Mg3P2 (space group Ia-3), O on P's site, site 24d at 0.27 0 0.25; r2SCAN with HSE06 band edges; zero-phonon transition energy for hole capture by the q = 0 defect: 1.99 eV; lattice relaxation energy for hole capture by the 0 charge state: 0.65 eV; mean phonon energy ħω for hole capture at q = 0: 35 meV; lower bound to the Huang-Rhys S factor for hole capture at a centre in charge state 0: 18.5; classical activation barrier to radiationless hole capture at a centre of charge 0: 0.69 eV; emission peak energy for radiative hole capture in charge state 0: 1.34 eV
WC-type NbN (space group P-6m2, no. 187), dilute Al impurity; r2SCAN (remark: it replaces Nb; with a chemical potential of -1.63 eV for the replaced atom); ΔH_sol (elemental solute reference): 1.15 eV
CuGa2S4 (space group P-42m, no. 111), (001) face, Cu-terminated, with 2 S beneath and, on the other side, terminated by 2 S, with 2 Ga beneath; r2SCAN; average surface energy: 0.39 J m⁻²; average of the principal surface stresses (mean of both faces, tension positive): -0.2 N/m
half-Heusler LiAlSi, (311) face, terminated by a half-occupied layer of Si, with Li beneath, from the bulk band edges; HSE06; E_vac − E_VBM: 3.9 eV